Within PBEsol, GaMnRh2 in Fm-3m is found to have a magnetic moment of 1.02 μB per atom.
A-type Gd2O3 (under +3.6% shear between [11-20] and [1-100]) was studied in HSE06, where its largest spin moment on one atom equals 6.844 μB.
BiSnCu in R-3m (1.5 GPa) was studied in PBEsol, where its volume equals 23.2 Å³ per atom.
Hg3ZnS2Se2 in P3m1 was studied in PBEsol, where its volume equals 25.5 Å³ per atom.
Within PBEsol, Cu2Ag2Co in I4/mmm is found to have a formation energy of 0.17 eV per atom.
Within r²SCAN, Zr3Pd3Al2Ga in Amm2 (Amm2 order with 33% unlike pairs) is found to have a calculated band gap of 0.00 eV.
Fe4CoTi in F-43m was studied in PET-OMat-S (machine-learned potential), where its bulk modulus equals 161 GPa.
Mg2GeSe4 in Fd-3m ((001) plane strained biaxially by +1.5%, remaining dimensions unchanged) was studied in HSE06, where its energy relative to the unstrained cell equals 4.313 meV/atom and its mean in-plane stress, positive in tension equals 1.969 GPa.
Within MACE-MPA-0 (machine-learned potential), Ba4Hg2AsP3 in P1 (Cm order with 31% unlike pairs) is found to have a volume of 32.2 Å³ per atom.
VNbB2 in Amm2 was studied in r²SCAN, where its lattice constant a equals 3.067 Å, its lattice constant b equals 3.179 Å, its lattice constant c equals 8.426 Å, its density equals 6.690 g/cm³ and its mean distance to the nearest neighbour equals 2.072 Å.
Mn2YLaCSi2 in Cm was studied in PBEsol, where its volume equals 16.3 Å³ per atom.
Within TPSS, In4HgP4Se in R3m is found to have an electron effective mass of 0.04 electron masses.
Within rSCAN, TiHfGe2O8 in I-4 ((001) plane strained biaxially by +1.6%, remaining dimensions unchanged) is found to have an energy relative to the unstrained cell of 9.334 meV/atom and a mean in-plane stress, positive in tension of 9.727 GPa.
Within r²SCAN, SrBa3Ge2O6 in P-3m1 ((10-10) plane strained biaxially by -1%) (remark: doubtful) is found to have an electron effective mass of 0.76 electron masses.
Within r²SCAN, a two-dimensional crystal of Sb2Te3 is found to have a mean distance to the nearest neighbour of 2.908 Å, a height between the outermost atoms of 6.546 Å, a lattice constant a of 4.269 Å, a lattice constant b of 10.73 Å and a mean distance from the Te site to its first shell of neighbours of 3.089 Å.
NiGe in C2/m was studied in r²SCAN, where its lattice constant a equals 11.68 Å, its lattice constant b equals 3.783 Å, its lattice constant c equals 4.895 Å, its density equals 8.224 g/cm³, its mean distance to the nearest neighbour equals 2.408 Å and its β of the conventional cell equals 101.2 °.
Within PET-OMat-S (machine-learned potential), MnSi6 in Cmcm is found to have a formation energy of 0.22 eV per atom.
Co4PdSi5 in P4/m was studied in HSE06, where its calculated band gap equals 0.00 eV.
Within r²SCAN, Ti3Si5Ge in C2 is found to have a bulk modulus of 146 GPa.
ZnHg3STe3 in R3m was studied in HSE06, where its formation energy equals -0.35 eV per atom.
SnGaFe in Pmmm was studied in MACE-MPA-0 (machine-learned potential) (remark: not the ground state), where its formation energy equals 0.02 eV per atom.
Within r2SCAN-L, AlTa2Se2 in R-3m is found to have a density of states within about 0.2 eV of the Fermi level of 0.470 states/eV per atom.
Within r²SCAN, CrIrAl2O8 in Cmmm is found to have a volume of 9.5 Å³ per atom.
Ga2Pt2ScIn in P-3m1 (5 GPa) was studied in revTPSS, where its density of states within about 0.2 eV of the Fermi level equals 0.429 states/eV per atom.
tetradymite-type Bi2Te2Se in R-3m (-0.75% uniaxial strain along [1-100]) was studied in GFN1-xTB (tight binding), where its energy relative to the unstrained cell equals 0.163 meV/atom and its uniaxial stress, positive in tension equals -0.246 GPa.
calcite-type GaBO3 (at the lattice parameters of IrBO3) was studied in HSE06, where its calculated band gap equals 5.35 eV.
Within r²SCAN, NiPtRhFe in Pmmm is found to have a density of states within about 0.2 eV of the Fermi level of 0.490 states/eV per atom, a mean Fermi velocity of 4.711 10⁵ m/s, a spin polarisation near the Fermi level of -22.80 % and a largest spin moment on one atom of 3.363 μB.
Ta2Ag2Se5S in Cm ([010] axis strained uniaxially by -2%) was studied in PBEsol, where its density of states within about 0.2 eV of the Fermi level equals 0.113 states/eV per atom, its energy relative to the unstrained cell equals 2.729 meV/atom and its uniaxial stress, positive in tension equals -1.894 GPa.
Within r²SCAN, MoO2 in Pa-3 (under +1.2% shear between [001] and [110]) is found to have a mean distance to the nearest neighbour of 2.040 Å, a shortest distance from Mo to its first shell of neighbours of 2.037 Å and a longest distance from Mo to its first shell of neighbours of 2.055 Å.
Within r²SCAN, PbN3Cl in P2_1/m is found to have a median energy of the optical transitions of 5.805 eV.
Within HSEsol, InCdAg3Au4 in P-1 (P-1 site ordering, fraction of unlike pairs = 100%) (remark: doubtful: it includes the strain energy of another functional's geometry) is found to have an energy relative to the Cm order of -1.477 meV/atom.
Na6AsPS8 in Pm was studied in HSE06, where its calculated band gap equals 3.45 eV.